[r2SCAN+rVV10] tetragonal HfRa2S4 (I4/mmm, No. 139): V_zz at the Ra nucleus = -6.51 ×10²¹ V/m², Ra quadrupolar asymmetry parameter η_Q = 0.00, V_zz at the Hf nucleus = -3.78 ×10²¹ V/m², Hf quadrupolar asymmetry parameter η_Q = 0.00, magnitude of e²qQ/h at the Hf site = 308 MHz, highest zero-field quadrupole resonance frequency of the Hf nuclei = 66.0 MHz
[DFT (r2SCAN)] MgFeRh4Zn2 (P4/mmm): V_zz at the Rh nucleus = -2.11 ×10²¹ V/m², Rh quadrupolar asymmetry parameter η_Q = 0.66
[DFT (r2SCAN)] rhombohedral Hf2GeAs (R-3m, No. 166): V_zz at the Hf nucleus = 0.15 ×10²¹ V/m², Hf quadrupolar asymmetry parameter η_Q = 0.00, magnitude of e²qQ/h at the Hf site = 12.6 MHz, highest zero-field quadrupole resonance frequency of the Hf nuclei = 2.70 MHz, V_zz at the Ge nucleus = 0.13 ×10²¹ V/m², Ge quadrupolar asymmetry parameter η_Q = 0.00
[r2SCAN+rVV10] rhombohedral NaRbB2Br8 (R-3, No. 148): V_zz at the Rb nucleus = -0.38 ×10²¹ V/m², Rb quadrupolar asymmetry parameter η_Q = 0.00, magnitude of e²qQ/h at the Rb site = 1.21 MHz, highest zero-field quadrupole resonance frequency of the Rb nuclei = 0.607 MHz, V_zz at the Na nucleus = -0.113 ×10²¹ V/m², Na quadrupolar asymmetry parameter η_Q = 0.00
[DFT (r2SCAN)] trigonal SnCsSbF6 (P3, No. 143): V_zz at the Cs nucleus = 3.69 ×10²¹ V/m², Cs quadrupolar asymmetry parameter η_Q = 0.00, magnitude of e²qQ/h at the Cs site = 0.306 MHz, highest zero-field quadrupole resonance frequency of the Cs nuclei = 0.066 MHz, V_zz at the Sn nucleus = -25.2 ×10²¹ V/m², Sn quadrupolar asymmetry parameter η_Q = 0.00
[r2SCAN+U+rVV10] monoclinic Mn2CuTlCl6 (C2/c, No. 15): V_zz at the Mn nucleus = 2.32 ×10²¹ V/m², Mn quadrupolar asymmetry parameter η_Q = 0.42, magnitude of e²qQ/h at the Mn site = 18.5 MHz, highest zero-field quadrupole resonance frequency of the Mn nuclei = 5.39 MHz
[DFT (r2SCAN)] Zr4RhSi (I422): V_zz at the Zr nucleus = 6.74 ×10²¹ V/m², Zr quadrupolar asymmetry parameter η_Q = 0.95, magnitude of e²qQ/h at the Zr site = 28.7 MHz, highest zero-field quadrupole resonance frequency of the Zr nuclei = 7.65 MHz, V_zz at the Rh nucleus = -8.16 ×10²¹ V/m², Rh quadrupolar asymmetry parameter η_Q = 0.00
[DFT (r2SCAN)] tetragonal InAu4MgY2 (P4/mmm, No. 123): V_zz at the Mg nucleus = -0.04 ×10²¹ V/m², V_zz at the In nucleus = 1.26 ×10²¹ V/m², In quadrupolar asymmetry parameter η_Q = 0.00, magnitude of e²qQ/h at the In site = 23.4 MHz, highest zero-field quadrupole resonance frequency of the In nuclei = 3.91 MHz
[DFT (r2SCAN)] Na3Y3NpS8 (R-3m): V_zz at the Na nucleus = -0.137 ×10²¹ V/m², Na quadrupolar asymmetry parameter η_Q = 0.05, magnitude of e²qQ/h at the Na site = 0.344 MHz, highest zero-field quadrupole resonance frequency of the Na nuclei = 0.172 MHz, V_zz at the Y nucleus = 2.10 ×10²¹ V/m², Y quadrupolar asymmetry parameter η_Q = 0.41
[DFT (r2SCAN)] tetragonal Cu2ZrHfSi4 (P4mm, No. 99): V_zz at the Hf nucleus = -1.04 ×10²¹ V/m², Hf quadrupolar asymmetry parameter η_Q = 0.00, magnitude of e²qQ/h at the Hf site = 84.6 MHz, highest zero-field quadrupole resonance frequency of the Hf nuclei = 18.1 MHz, V_zz at the Zr nucleus = 0.62 ×10²¹ V/m², Zr quadrupolar asymmetry parameter η_Q = 0.00
[DFT (r2SCAN)] tetragonal Ir4ScGe2 (P4_2/mnm, No. 136): V_zz at the Sc nucleus = -2.47 ×10²¹ V/m², Sc quadrupolar asymmetry parameter η_Q = 0.78, magnitude of e²qQ/h at the Sc site = 13.1 MHz, highest zero-field quadrupole resonance frequency of the Sc nuclei = 2.63 MHz, V_zz at the Ge nucleus = 7.32 ×10²¹ V/m², Ge quadrupolar asymmetry parameter η_Q = 0.46
[r2SCAN+rVV10] orthorhombic Tl5I4Br (Immm, No. 71): V_zz at the Br nucleus = -1.62 ×10²¹ V/m², Br quadrupolar asymmetry parameter η_Q = 0.85, magnitude of e²qQ/h at the Br site = 12.1 MHz, highest zero-field quadrupole resonance frequency of the Br nuclei = 6.73 MHz
[DFT (r2SCAN)] Ti6C3P (P21/m): V_zz at the P nucleus = -1.74 ×10²¹ V/m², P quadrupolar asymmetry parameter η_Q = 0.97
[DFT (r2SCAN)] tetragonal In3PdSc12 (P4/mmm, No. 123): V_zz at the Pd nucleus = 6.74 ×10²¹ V/m², Pd quadrupolar asymmetry parameter η_Q = 0.00, magnitude of e²qQ/h at the Pd site = 108 MHz, highest zero-field quadrupole resonance frequency of the Pd nuclei = 32.3 MHz
[r2SCAN+U] monoclinic Ta2NiCa2O8 (C2/c, No. 15): V_zz at the Ca nucleus = 4.51 ×10²¹ V/m², Ca quadrupolar asymmetry parameter η_Q = 0.75, magnitude of e²qQ/h at the Ca site = 4.45 MHz, highest zero-field quadrupole resonance frequency of the Ca nuclei = 0.896 MHz, V_zz at the Ni nucleus = -3.00 ×10²¹ V/m², Ni quadrupolar asymmetry parameter η_Q = 0.01
[r2SCAN+rVV10] LiBaSbSe3 (Pbam): V_zz at the Li nucleus = 0.07 ×10²¹ V/m², Li quadrupolar asymmetry parameter η_Q = 0.96, magnitude of e²qQ/h at the Li site = 0.067 MHz, highest zero-field quadrupole resonance frequency of the Li nuclei = 0.039 MHz